## monoclinic-phase HfO2 (-111), bare prior to replacing O with 2 Cl (0.8 per square nanometre), recoil ejection of Hf from the surface, kick along the outward normal to the Hf atom, which has 5 Hf-O and 2 Hf-Cl bonds to the surface and lies 1.77 Å below the highest atom, 1.31 nm² cell at 0 K, one trajectory after a recoil of 25.53 eV, the departing fragment being the kicked atoms with any ligands that hung on them, less any that have broken away
r2SCAN molecular dynamics results
E_kin,n of the outgoing fragment at 9.94 fs: 23.72 eV
E_kin,n of the outgoing fragment at 21 fs: 19.52 eV
E_kin,n of the outgoing fragment at 33.33 fs: 15.19 eV
E_kin,n of the outgoing fragment at 44.9 fs: 11.86 eV
E_kin,n of the outgoing fragment at 61.12 fs: 7.61 eV
E_kin,n of the outgoing fragment at 80.46 fs: 4.02 eV